Computed values

Calculations on a neutral phosphorus-site vacancy in KH3Cu2P2O8F2 (space group C2/m) (supercell size: 36 atoms, reference: pure elements) with SCAN+rVV10 (remark: doubtful: it includes the strain energy of another functional's geometry) yield a formation energy of 11.20 eV. Calculations on a neutral ruthenium-on-titanium antisite defect in Ba2TiRuO6 (space group P4/mmm) (supercell size: 40 atoms, reference: pure elements) with HSE06 (remark: doubtful: it includes the strain energy of another functional's geometry) yield a formation energy of 6.71 eV. With PET-OMat-S (machine-learned potential), we obtain for a neutral As vacancy (next to 1 B) in Al3B2As5 (space group Cm) (30-atom cell, from the pure elements) a formation energy of 2.94 eV. With r2SCAN+SOC, we obtain for a neutral Te vacancy (next to 2 Ga and 4 In) in In4Ga3Te6Se (space group P-1) (28-atom cell, from the pure elements) (remark: doubtful: it includes the strain energy of another functional's geometry) a formation energy of 0.94 eV. Calculations on a neutral tantalum-on-hafnium antisite defect in Hf2Ta3NbC6 (space group P-1) (supercell size: 24 atoms, reference: pure elements) with MS-B86bl (remark: doubtful: it includes the strain energy of another functional's geometry) yield a formation energy of 1.03 eV. With r²SCAN, we obtain for a neutral Y-on-Ga antisite in Y2GaSi2 (space group P4/mbm) (30-atom cell, from the pure elements) (remark: doubtful) a formation energy of 0.16 eV. With HSE06, we obtain for a neutral copper-site vacancy (site 7 of 7) in RhAuCu14 (space group Amm2) (supercell size: 48 atoms, reference: pure elements) (remark: doubtful: it includes the strain energy of another functional's geometry) a formation energy of 1.03 eV. With PBEsol, we obtain for a neutral ruthenium-on-iridium antisite defect (site 2 of 2) in Sc4RuIr3 (space group I4/mmm) (supercell size: 32 atoms, reference: pure elements) a formation energy of 0.92 eV. Calculations on a neutral yttrium-site vacancy in Y3Rh3In2 (space group P63/mcm) (supercell size: 32 atoms, reference: pure elements) with PBEsol yield a formation energy of 3.44 eV. With r²SCAN, we obtain for a neutral Mg-on-Cd antisite (site 3 of 3) in Mg3Cd3S5Te (space group Cm) (36-atom cell, from the pure elements) a formation energy of -1.62 eV. With PBEsol, we obtain for a neutral titanium-site vacancy in ZrTiMoPd (space group F-43m) (supercell size: 32 atoms, reference: pure elements) a formation energy of 3.70 eV. With vdW-DF2, we obtain for a neutral tin-on-calcium antisite defect in Ca3CoIn3Sn2 (space group P-62m) (supercell size: 27 atoms, reference: pure elements) (remark: doubtful: it includes the strain energy of another functional's geometry) a formation energy of 1.70 eV.